Computed values

rev-vdW-DF2//r²SCAN+rVV10 gives SiMe2(NMe2)2 adsorbed on bare α-Al2O3(0001) (adsorbed as the whole molecule, 0.73 per square nanometre) (remark: not checked against measurements; at best metastable, as a reacted form is lower in r2SCAN+rVV10) a binding energy to the surface (negative if bound) of -2.22 eV.

HSE06-D3//r²SCAN+rVV10 gives C2H6 adsorbed on bare Cu2O(111) (coverage 0.81 per nm², intact) a binding energy to the surface (negative if bound) of -0.57 eV.

HSE06-D3//r²SCAN+rVV10 gives atomic N adsorbed on fluorinated anatase TiO2(101), with 5.2 terminal F and 5.2 bridging F per nm² (coverage 0.86 per nm²) (remark: not checked against measurements; a bond of the surface opens) a binding energy to the surface (negative if bound) of -0.92 eV and an adsorption energy with respect to 1/2 N2(g) of 3.98 eV.

ωB97M-V//r²SCAN+rVV10 gives F2 on the clean, siloxane-closed (0001) surface of α-quartz SiO2 (adsorbed as the whole molecule, 0.70 per square nanometre) (remark: not checked against measurements) a binding energy to the surface (negative if bound) of -0.10 eV.

RPBE-D3//r²SCAN+rVV10 predicts that GaMe3 adsorbed on Si(111), with one Cl on each top Si atom (adsorbed as the whole molecule, 0.87 per square nanometre) (remark: not checked against measurements) has a binding energy to the surface (negative if bound) of -0.37 eV.

optB88-vdW//rev-vdW-DF2 gives C2H6 adsorbed on Al-terminated γ-TiAl(110) (remark: the same calculation in rev-vdW-DF2 missed its lab check) a ΔE_ads (negative for stable adsorption) of -0.24 eV and an E_form using CH4 gas and H2 gas as references of 0.48 eV.

rev-vdW-DF2//r²SCAN+rVV10 predicts that trimethylchlorosilane (TMCS) on a bare (100)-oriented MgO substrate (adsorbed as the whole molecule, 0.71 per square nanometre) (remark: not checked against measurements; at best metastable, as a reacted form is lower in r2SCAN+rVV10) has a binding energy to the surface (negative if bound) of -0.38 eV.

RPBE-D3//r²SCAN+rVV10 gives SiH2I2 on 4H-polytype SiC(0001) whose top Si atoms each carry one OH (adsorbed as the whole molecule, 1.02 per square nanometre) (remark: not checked against measurements; an idealized termination) a binding energy to the surface (negative if bound) of -0.39 eV.

RPA@PBEsol//r²SCAN+rVV10 gives SiCl4 on OH/H-terminated Ge(100)-(2×1), one of each per dimer, with the OH groups all on one side of the dimer row (adsorbed as the whole molecule, 0.78 per square nanometre) (remark: not checked against measurements; at best metastable, as a reacted form is lower in r2SCAN+rVV10) a binding energy to the surface (negative if bound) of -0.29 eV.

HSE06-D3//r²SCAN+rVV10 gives B2H6 adsorbed on the β-Si3N4(0001) surface bearing 6.0 F and 6.0 NH groups per nm² (adsorbed as the whole molecule, 0.67 per square nanometre) (remark: not checked against measurements) a binding energy to the surface (negative if bound) of -0.31 eV.

r²SCAN+rVV10//rev-vdW-DF2 predicts that SiI2 on Co/Si-terminated CoSi(100) with 7.7 preadsorbed O atoms/nm² (in-plane cell area 1.17 nm²) (remark: the same calculation in rev-vdW-DF2 missed its lab check on clean surfaces; the surface itself rearranges; the energy of spin polarization is rev-vdW-DF2's; the layer rearranges into a higher form than its reference, and a lower one may exist; the layer has a lower arrangement that the search missed; the slab's lower magnetic state isn't used) has a ΔE_ads (negative for stable adsorption) of -3.62 eV.

rev-vdW-DF2 predicts that CH3 adsorbed on Ru(10-15) (remark: this method missed its lab check) has a ΔE_ads (negative for stable adsorption) of -2.63 eV and an E_form using CH4 gas and H2 gas as references of -0.17 eV.

r²SCAN+rVV10 gives (benzene)(1,3-cyclohexadiene)ruthenium adsorbed on bare monoclinic WO3(001) (adsorbed as the whole molecule, 0.92 per square nanometre) (remark: not checked against measurements; the gap nearly closes, so it's sensitive to the cell and method) a binding energy to the surface (negative if bound) of -1.28 eV.

rev-vdW-DF2//r²SCAN+rVV10 predicts that SnCl4 adsorbed on amorphous HfO2 with 6.7 OH per nm² (coverage 0.84 per nm², intact) (remark: not checked against measurements; one small patch, and a learned potential made the glass) has a binding energy to the surface (negative if bound) of -1.75 eV.

r²SCAN+rVV10//rev-vdW-DF2 gives H2O* on Si-terminated CoSi2(111) precovered by SiCl* at 5.4 nm⁻² (in-plane cell area 1.12 nm²) (remark: the same calculation in rev-vdW-DF2 missed its lab check on clean surfaces) a ΔE_ads (negative for stable adsorption) of -0.55 eV and an adsorption energy penalty vs. the clean surface (positive = weaker binding) of -0.09 eV.

r²SCAN+rVV10 predicts that the SiH2I2/cubic TaN(100) adsorption system (bare surface, distorted) (adsorbed as the whole molecule, 0.65 per square nanometre) (remark: this method missed its lab check; the thin slab distorts; the surface is metastable, as it has a lower form; at best metastable, as a reacted form is lower in r2SCAN+rVV10) has a binding energy to the surface (negative if bound) of -2.71 eV.

RPBE//rev-vdW-DF2 gives HCN adsorbed on Si-terminated Mo5Si3(110) (remark: the same calculation in rev-vdW-DF2 missed its lab check) a ΔE_ads (negative for stable adsorption) of -0.86 eV and a ΔE_f (vs. CH4(g), NH3(g), H2(g)) of 2.34 eV.

ωB97M-V//r²SCAN+rVV10 predicts that CF4 on hydroxylated bixbyite Y2O3(111) with 3.1 bridging OH per nm² (adsorbed as the whole molecule, 0.52 per square nanometre) (remark: not checked against measurements) has a binding energy to the surface (negative if bound) of -0.37 eV.

RPBE//rev-vdW-DF2 predicts that adsorbed SiCl3CH2CHCH2 on the Si-terminated (011) surface of MnP-type RhSi (axis convention b < a < c) (remark: the same calculation in rev-vdW-DF2 missed its lab check) has a ΔE_ads (negative for stable adsorption) of 0.12 eV and a ΔE_form (ref. CH4(g), SiH4(g), HCl(g), H2(g)) of 1.25 eV.

optB88-vdW//rev-vdW-DF2 predicts that H2 on Al/Ni-terminated NiAl(110) with 7.5 preadsorbed Cl atoms/nm² (in-plane cell area 0.94 nm²) (remark: the same calculation in rev-vdW-DF2 missed its lab check on clean surfaces) has a ΔE_ads (negative for stable adsorption) of -0.11 eV.

r²SCAN+rVV10 gives AlEt3 adsorbed on hydroxylated monoclinic ZrO2(-111), with 4.5 bridging OH per nm² (adsorbed as the whole molecule, 0.75 per square nanometre) (remark: not checked against measurements; counts from the monomer, though the vapour can be largely dimers; a bond of the surface opens) a binding energy to the surface (negative if bound) of -2.24 eV.

rev-vdW-DF2//r²SCAN+rVV10 predicts that SiH3(NMe2) adsorbed on amorphous InGaZnO4 with 6.9 OH per nm² (adsorbed as the whole molecule, 0.86 per square nanometre) (remark: not checked against measurements; partly dissociated, with a bond stretched by over 18%; one small patch, and a learned potential made the glass; the surface is metastable, as it has a lower form) has a binding energy to the surface (negative if bound) of -1.09 eV.

RPBE-D3//r²SCAN+rVV10 predicts that GaEt3 adsorbed on hydroxylated wurtzite ZnO(10-10), with 3.0 terminal OH, 3.0 bridging OH and 3.0 H2O per nm² (adsorbed as the whole molecule, 0.75 per square nanometre) (remark: not checked against measurements) has a binding energy to the surface (negative if bound) of -1.05 eV.

vdW-DF2 gives MeCHO adsorbed on TiN(111), with a full layer of NH in the places of the next N (adsorbed as the whole molecule, 1.08 per square nanometre) (remark: not checked against measurements; an idealized termination) a binding energy to the surface (negative if bound) of -0.30 eV.

r²SCAN+rVV10//rev-vdW-DF2 predicts that F(ads) on Mo(110) predosed with C to 7.1 atoms per nm² (in-plane cell area 1.12 nm²) (remark: the same calculation in rev-vdW-DF2 missed its lab check on clean surfaces; the surface itself rearranges; the layer has a lower arrangement that the search missed; the search may have missed a lower arrangement of the layer; may include a further rebuilding of the surface) has a ΔE_ads (negative for stable adsorption) of -5.55 eV and an adsorption energy penalty vs. the clean surface (positive = weaker binding) of -0.41 eV.

HSE06-D3//r²SCAN+rVV10 gives hexafluorobutadiene adsorbed on Si0.5Ge0.5(100)-(2×1), with one H on each dimer atom (adsorbed as the whole molecule, 0.82 per square nanometre) (remark: not checked against measurements; one random arrangement of the alloy; at best metastable, as a reacted form is lower in r2SCAN+rVV10) a binding energy to the surface (negative if bound) of -0.32 eV.

rev-vdW-DF2 gives HfCp(NMe2)3 adsorbed on bare Pt(111) (coverage 0.94 per nm², intact) (remark: the same calculation in r2SCAN+rVV10 missed its lab check) a binding energy to the surface (negative if bound) of -2.64 eV.

rev-vdW-DF2//r²SCAN+rVV10 predicts that MeOH adsorbed on bare rutile SnO2(110) (coverage 0.78 per nm², intact) (remark: depends on the slab's thickness) has a binding energy to the surface (negative if bound) of -1.66 eV.

optB88-vdW//rev-vdW-DF2 predicts that SiI3N(C(CH3)(NCH(CH3)2))(CH(CH3)2) adsorbed on the mixed Ni/Si termination of NiSi(111) (remark: the same calculation in rev-vdW-DF2 missed its lab check; a lower, chelated state may have been missed) has a ΔE_ads (negative for stable adsorption) of -0.91 eV and a formation energy relative to CH4(g), NH3(g), SiH4(g), HI(g) and H2(g) of 3.01 eV.

ωB97M-V//r²SCAN+rVV10 predicts that InCl3 on the unpassivated (111) face of bixbyite-phase In2O3 (adsorbed as the whole molecule, 0.56 per square nanometre) (remark: not checked against measurements; counts from the monomer, though the vapour can be largely dimers) has a binding energy to the surface (negative if bound) of -2.84 eV.

r²SCAN+rVV10 predicts that SnCl4 on the 0.25 ML fcc-O (2×2) precovered Ir(111) surface (adsorbed as the whole molecule, 0.98 per square nanometre) (remark: not checked against measurements; at best metastable, as a reacted form is lower in r2SCAN+rVV10) has a binding energy to the surface (negative if bound) of -2.58 eV.

rev-vdW-DF2 gives PH3 on clean C54-TiSi2(001) (adsorbed as the whole molecule, 0.64 per square nanometre) (remark: not checked against measurements; the thin slab distorts; the surface is metastable, as it has a lower form; at best metastable, as a reacted form is lower in r2SCAN+rVV10) a binding energy to the surface (negative if bound) of -1.09 eV.